Simulation summary

According to HISS, substitutional Mg on the Ga site near the interface of Al₂O₃ on Al₀.₂₅Ga₀.₇₅N(0001) (3.5 Å into the Al₀.₂₅Ga₀.₇₅N from its (0001) gallium-face interface with Al₂O₃ (interface 1)) (remark: one site in one model; involves a charge at which the stack's own anions bond to each other; the same calculation in HSE06 missed its lab check) has a transition level above valence band of Al0.25Ga0.75N (+1/0) of 0.55 eV.